Computed values

Task: estimate the PET-OMAD-S+D3(BJ) (machine-learned potential) result for Ag₄TiSe₄ (I4̄2m).
Answer: C11 88.26 GPa, C12 55.16 GPa, C13 53.56 GPa, C33 67.12 GPa and C44 -3.16 GPa

Q: What does DFT (PBEsol) give for Ga2At3 (I41/amd)?
A: The C11 is 39.52 GPa, the C12 is 26.50 GPa, the C13 is 10.86 GPa, the C33 is 43.28 GPa and the C44 is -7.75 GPa.

Q: What does PET-MAD-S 1.6+D3(BJ) (machine-learned potential) give for strontium hexafluoroplumbate (R3̄m) (remark: doubtful: the cell is unstable against strain in DFT)?
A: The C11 is 72.79 GPa, the C12 is 70.64 GPa, the C13 is 34.80 GPa, the C33 is 139.6 GPa and the C44 is 11.69 GPa.

Q: What does MACE-MPA-0+D3(BJ) (machine-learned potential) give for SrMgO₂ (P4/nmm) (remark: doubtful: the cell is unstable against strain in DFT)?
A: The C11 is -897.6 GPa, the C12 is 1182 GPa, the C13 is 28.54 GPa, the C33 is 180.6 GPa and the C44 is 42.69 GPa.

Task: estimate the PET-OMAD-S (machine-learned potential) result for NaTlO₂ (R3m).
Answer: C11 153.6 GPa, C12 64.85 GPa, C13 27.90 GPa, C33 146.3 GPa and C44 -4.07 GPa

Q: What does DFT (PBEsol) give for LiBiTi₂O₆ (P4mm) (remark: doubtful: the cell is unstable against strain in DFT)?
A: The C11 is 231.6 GPa, the C12 is 36.46 GPa, the C13 is 61.77 GPa, the C33 is 54.69 GPa and the C44 is -22.07 GPa.

Task: estimate the DFT (r2SCAN) result for LaScCu₂O₂Te₂ (P4mm) (remark: doubtful: the cell is unstable against strain in DFT).
Answer: C11 155.2 GPa, C12 43.28 GPa, C13 52.23 GPa, C33 104.8 GPa and C44 -33.09 GPa

Task: estimate the PET-MAD-S 1.6 (machine-learned potential) result for NaBrCl₂ (R3̄m) (remark: doubtful: it relaxed to a cell whose proportions differ from the given one's by over 8%).
Answer: C11 -0.92 GPa, C12 30.66 GPa, C13 17.11 GPa, C33 31.82 GPa and C44 3.50 GPa

Q: What does PET-OMat-S+D3(BJ) (machine-learned potential) give for BaAu₂Te₂ (I4/mmm) (remark: doubtful: the cell is unstable against strain in DFT)?
A: The C11 is 71.17 GPa, the C12 is 43.50 GPa, the C13 is 39.24 GPa, the C33 is 70.89 GPa and the C44 is -30.76 GPa.

Q: What does PET-OMat-S (machine-learned potential) give for MnFeZn₂ (Fm3̄m) (remark: doubtful: the cell is unstable against strain in DFT)?
A: The C11 is 76.23 GPa, the C12 is 108.9 GPa and the C44 is 93.50 GPa.

Task: estimate the MACE-MPA-0 (machine-learned potential) result for YLuCuO₂ (I4mm).
Answer: C11 105.7 GPa, C12 33.10 GPa, C13 14.46 GPa, C33 48.90 GPa and C44 -8.57 GPa

Task: estimate the PBEsol+U result for SrSnF6 (R-3m).
Answer: C11 71.02 GPa, C12 69.34 GPa, C13 34.98 GPa, C33 120.1 GPa and C44 12.80 GPa